LDA run on wurtzite ZnO with La on 8.33% of the cation sites and compensating vacancies on 4.17% of the cation sites, stress-free, one quasi-random Zn42La4O48 cell (remark: not checked against measurements) finished: electromechanical coupling kt² = 7.4 %
LDA run on wurtzite Al0.67Sc0.33N with Zn on 8.33% of the cation sites and O on 8.33% of the anion sites, stress-free, one quasi-random Al28Sc16Zn4N44O4 cell (remark: the same calculation in r2SCAN+rVV10 missed its lab check) finished: electromechanical coupling kt² = 29.3 %
r2SCAN run on wurtzite AlN alloyed with Mg and Ta at 25% and 12.5% of the cation sites, respectively, unstressed, disorder represented by a single Al30Mg12Ta6N48 quasirandom cell (remark: the same calculation in r2SCAN+rVV10 missed its lab check) finished: electromechanical coupling kt² = 14.1 %
r2SCAN+rVV10 run on wurtzite AlN doped with 25% Er on the cation sites, unstressed, disorder represented by a single Al36Er12N48 quasirandom cell (remark: this method missed its lab check) finished: electromechanical coupling kt² = 11.8 %
r2SCAN+rVV10 run on wurtzite AlN alloyed with Mg and V at 4.17% and 2.08% of the cation sites, respectively, unstressed, disorder represented by a single Al45Mg2VN48 quasirandom cell (remark: this method missed its lab check) finished: electromechanical coupling kt² = 7.2 %
r2SCAN run on wurtzite GaN alloyed with Zn and Si at 25% and 25% of the cation sites, respectively, unstressed, disorder represented by a single Ga24Zn12Si12N48 quasirandom cell (remark: not checked against measurements) finished: electromechanical coupling kt² = 1.4 %
PBEsol run on wurtzite Al0.67Sc0.33N with Y on 12.5% of the cation sites, stress-free, one quasi-random Al26Sc16Y6N48 cell (remark: the same calculation in r2SCAN+rVV10 missed its lab check) finished: electromechanical coupling kt² = 28.2 %
HSE06 run on w-Al0.67Sc0.33N with 6.25% Si and 2.08% compensating vacancies on the cation sublattice, unstressed, disorder represented by a single Al28Sc16Si3N48 quasirandom cell (remark: the same calculation in r2SCAN+rVV10 missed its lab check) finished: electromechanical coupling kt² = 19.6 %
r2SCAN run on wurtzite AlN alloyed with Ca and Ti at 16.7% and 16.7% of the cation sites, respectively, unstressed, disorder represented by a single Al32Ca8Ti8N48 quasirandom cell (remark: the same calculation in r2SCAN+rVV10 missed its lab check) finished: electromechanical coupling kt² = 6.3 %
r2SCAN+rVV10 run on wurtzite GaN alloyed with Li and Zr at 12.5% and 25% of the cation sites, respectively, unstressed, disorder represented by a single Ga30Zr12Li6N48 quasirandom cell (remark: not checked against measurements) finished: electromechanical coupling kt² = 21.5 %
HSE06 run on wurtzite Zn0.67Mg0.33O with Ti on 2.08% of the cation sites and compensating vacancies on 2.08% of the cation sites, stress-free, one quasi-random Zn30Mg16TiO48 cell (remark: not checked against measurements) finished: electromechanical coupling kt² = 11.2 %
r2SCAN run on wurtzite AlN doped with 50% Sc on the cation sites, (0001) growth plane, -2% biaxial strain, disorder represented by a single quasi-random Al24Sc24N48 supercell (remark: the same calculation in r2SCAN+rVV10 missed its lab check) finished: electromechanical coupling kt² = 23.4 %